First-principles data

* Ti on W sites at the (211) twin boundary in C11b WSi2, substituting on the most open W site, one solute atom per 0.85 nm²: r2SCAN (remark: not checked against measurements) bulk-to-segregation-site energy difference for the solute, substitutional in bulk WSi2 as reference (negative = exothermic segregation) -0.43 eV